compound & space group & case & method & remark & result \\
\hline
VCoGe & Pnma & -2.4% biaxial strain in the (001) plane, other dimensions held & MACE-MPA-0 (machine-learned potential) & - & energy relative to the unstrained structure 18.32 meV/atom; mean in-plane normal stress in the tension-positive convention -10.09 GPa \\
C₅N₄ & R3c & +2.25% shear strain between [1-100] and [11-20] & rev-vdW-DF2 & - & energy relative to the unstrained structure 0.202 meV/atom; shear stress τ 0.208 GPa \\
Lu₃AlO₆ & Cmc2₁ & +3.6% biaxial strain in the (100) plane & DFT-PBEsol & - & energy relative to the unstrained structure 30.68 meV/atom; mean in-plane normal stress in the tension-positive convention 10.93 GPa \\
Fe₃CoSi₄ & R3 & +2.4% biaxial strain in the (0001) plane & MACE-MPA-0 (machine-learned potential) & - & energy relative to the unstrained structure 14.85 meV/atom; mean in-plane normal stress in the tension-positive convention 8.826 GPa \\
Be₂SSe & I4̄2d & -3% biaxial strain in the (100) plane & PET-OMAD-S (machine-learned potential) & - & energy relative to the unstrained structure 13.42 meV/atom; mean in-plane normal stress in the tension-positive convention -4.861 GPa \\
ε-triiron carbide & - & -2.25% biaxial strain in the (0001) plane, other dimensions held & PET-OMat-S (machine-learned potential) & - & energy relative to the unstrained structure 13.08 meV/atom; mean in-plane normal stress in the tension-positive convention -9.198 GPa \\
Nb₄WCr₃N₄ & Amm2 & +1% uniaxial strain along [100] & MACE-MPA-0 (machine-learned potential) & - & energy relative to the unstrained structure 1.056 meV/atom; uniaxial stress (tension positive) 2.935 GPa \\
In2GaAlP4 & R3m & +0.8% biaxial strain in the (0001) plane & PET-OMAD-S (machine-learned potential) & - & energy relative to the unstrained structure 1.329 meV/atom; mean in-plane normal stress in the tension-positive convention 1.153 GPa \\
MgTiFe4 & F-43m & -0.5% uniaxial strain along [111] & DFT (LDA) & - & energy relative to the unstrained structure 0.257 meV/atom; uniaxial stress (tension positive) -1.443 GPa \\
MgZnTe2 & Pmn21 & +1% uniaxial strain along [100] & DFT (r2SCAN) & - & energy relative to the unstrained structure 0.507 meV/atom; uniaxial stress (tension positive) 0.530 GPa \\
Ba₂TiSnO₆ & P4/mmm & +5.4% shear strain between [001] and [110] & SevenNet-l3i5 (machine-learned potential) & - & energy relative to the unstrained structure 12.84 meV/atom; shear stress τ 5.508 GPa \\
vacancy-ordered double perovskite Cs2PtCl6 & Fm-3m & +1.6% uniaxial strain along [110], other dimensions held & WC & - & energy relative to the unstrained structure 0.551 meV/atom; uniaxial stress (tension positive) 0.362 GPa \\
TiPdSi₂ & P4/mmm & +2% biaxial strain in the (001) plane & MACE-MPA-0 (machine-learned potential) & - & energy relative to the unstrained structure 4.580 meV/atom; mean in-plane normal stress in the tension-positive convention 2.464 GPa \\
CuNbO₃ & P2₁/c & +1.6% biaxial strain in the (100) plane & MACE-MPA-0 (machine-learned potential) & - & energy relative to the unstrained structure 3.008 meV/atom; mean in-plane normal stress in the tension-positive convention 2.565 GPa \\
AuRhGeS₄ & Imma & -1.5% biaxial strain in the (100) plane & DFT-PBEsol & - & energy relative to the unstrained structure 4.592 meV/atom; mean in-plane normal stress in the tension-positive convention -2.616 GPa \\
Au₈In₂SnPbSb₄ & Cmmm & +3% shear strain between [100] and [010] & MACE-MPA-0 (machine-learned potential) & - & energy relative to the unstrained structure 0.138 meV/atom; shear stress τ 0.061 GPa \\
scheelite-type SrZnF₄ & - & +1% biaxial strain in the (100) plane & CHGNet 0.3.0 (machine-learned potential) & - & energy relative to the unstrained structure 0.498 meV/atom; mean in-plane normal stress in the tension-positive convention 0.599 GPa \\
hcp Ru & P63/mmc & +0.8% biaxial strain in the (0001) plane & GFN1-xTB (tight binding) & - & energy relative to the unstrained structure 2.735 meV/atom; mean in-plane normal stress in the tension-positive convention 3.553 GPa \\
Ba₂Ga₃Al₄Ge & P4̄m2 & +4.5% biaxial strain in the (001) plane & DFT-PBEsol & doubtful & energy relative to the unstrained structure 26.14 meV/atom \\
B20 CoSi & P213 & +1.5% biaxial strain in the (110) plane & N12 & - & energy relative to the unstrained structure 5.730 meV/atom; mean in-plane normal stress in the tension-positive convention 5.806 GPa \\
Ba₆MoWO₁₂ & R3̄ & +2% biaxial strain in the (10-10) plane & DFT (r2SCAN) & - & energy relative to the unstrained structure 5.080 meV/atom; mean in-plane normal stress in the tension-positive convention 2.344 GPa \\
Mg₆Zn₃HgS₂Te₈ & Cm & +2% biaxial strain in the (100) plane & PET-MAD-S 1.6+D3(BJ) (machine-learned potential) & - & energy relative to the unstrained structure 5.410 meV/atom; mean in-plane normal stress in the tension-positive convention 1.273 GPa \\
CaTiP₂O₈ & C2/m & +3.6% biaxial strain in the (100) plane & DFT (r2SCAN) & doubtful: two programs disagree under PBEsol & energy relative to the unstrained structure 17.94 meV/atom \\
WTiIr₂O₈ & Cmm2 & +1% biaxial strain in the (100) plane & DFT (LDA) & - & energy relative to the unstrained structure 4.024 meV/atom; mean in-plane normal stress in the tension-positive convention 5.986 GPa \\
V3Mo3Si2 & R32 & +3.6% shear strain between [1-100] and [0001] & PET-MAD-S 1.6 (machine-learned potential) & - & energy relative to the unstrained structure 7.727 meV/atom; shear stress τ 5.120 GPa \\
antiperovskite Ba3SnO & Pm-3m & +2.4% biaxial strain in the (110) plane & DFT (LDA) & - & energy relative to the unstrained structure 8.847 meV/atom; mean in-plane normal stress in the tension-positive convention 2.061 GPa \\
lithium niobate-type zinc metagermanate & - & -2.4% biaxial strain in the (11-20) plane, other dimensions held & rigid-ion Morse (force field) & - & energy relative to the unstrained structure 20.39 meV/atom; mean in-plane normal stress in the tension-positive convention -15.31 GPa \\
Ta₆W₅Nb & Immm & -1.5% biaxial strain in the (001) plane & PET-OMAD-S (machine-learned potential) & - & energy relative to the unstrained structure 5.662 meV/atom; mean in-plane normal stress in the tension-positive convention -3.783 GPa \\
Pb₄Cd₂TeSSe₄ & C2 & -1.6% biaxial strain in the (100) plane & DFT-PBEsol & - & energy relative to the unstrained structure 3.249 meV/atom; mean in-plane normal stress in the tension-positive convention -1.180 GPa \\
Sn₄S₃Te & Amm2 & -0.8% biaxial strain in the (100) plane & SevenNet-0 (machine-learned potential) & - & energy relative to the unstrained structure 0.674 meV/atom; mean in-plane normal stress in the tension-positive convention -0.498 GPa \\
HfZr₂Pt₄Bi₄ & I4̄2m & +3.38% shear strain between [100] and [001] & DFT (r2SCAN) & - & energy relative to the unstrained structure 4.094 meV/atom; shear stress τ 1.577 GPa \\
KSnAs & P6₃mc & +2% biaxial strain in the (10-10) plane, other dimensions held & PET-MAD-S 1.6 (machine-learned potential) & - & energy relative to the unstrained structure 4.990 meV/atom; mean in-plane normal stress in the tension-positive convention 1.192 GPa \\